Calculated properties

CaV$_{3}$O(PO$_{4}$)$_{3}$ (P2$_{1}$, No. 4)
functional: r2SCAN+U
hole effective density of states (Nv) at room temperature: 3.6e+20 cm⁻³
valence-band separation E$_{v1}$ − E$_{v2}$ within the VBM spin channel: 0.13 eV
magnitude of the VBM offset between spin channels: 2.09 eV

ordered In$_{0.5}$Al$_{0.5}$CrO$_{3}$ (R3, No. 146)
functional: r2SCAN+U
hole effective density of states (Nv) at room temperature: 1.4e+21 cm⁻³
valence-band separation E$_{v1}$ − E$_{v2}$ within the VBM spin channel: 0.01 eV
magnitude of the VBM offset between spin channels: 1.22 eV